Q: What does Stillinger-Weber (force field) give for Cd2TeS [Cm]?
A: The energy of mixing from CdS and CdTe in the P63mc structure is 41.92 meV/atom.